First-principles data

monoclinic ordered Ga0.6Al0.4P in No. 8, neutral point defect Ga(i), 30-atom cell
functional: GGA-PBE
largest atomic shift in the host crystal: 0.206 angstrom

tetragonal silicon carbide (SiC) in No. 119, neutral point defect V(C), under +1% of biaxial strain in the (001) plane, 32-atom cell
functional: r²SCAN+D4
total spin magnetic moment of the cell: 2 μ_B
maximum local spin moment: 0.127 μ_B

rhombohedral ordered ZnSn0.5Ge0.5O3 in No. 146, neutral point defect O(i), 40-atom cell
functional: DFT-LDA
theoretical largest gap near EF: 0.800 eV
theoretical occupied-unoccupied gap: 0.800 eV

(100)-oriented tetragonal CeRuPO surface in No. 129, 4.0 Å film
functional: GGA-PBEsol
net magnetization: 0.11 μB/atom

trigonal ordered W0.375Mo0.625N in No. 156, point defect O(N) (site 5 of 8), 4.17% O
functional: GGA-PBEsol
density of states N(E) averaged over approximately EF ± 0.4 eV: 0.413 states/eV per atom

monoclinic NbWS2Se2 in No. 6
functional: DFT-LDA
density of states N(E) averaged over approximately EF ± 0.4 eV: 0.384 states/eV per atom

monoclinic Si3Se2O4 in No. 5, point defect Ge(Si) (4-fold site), 1 in 9
functional: PBE+D3(BJ)
remark: doubtful: it includes the strain energy of another functional's geometry
energy of substitution: 1.83 eV

(010)-oriented orthorhombic WCrGe2Si2 surface in No. 38, 6.9 Å film
functional: MACE-MPA-0 (machine-learned potential)
surface formation energy: 1.39 J/m²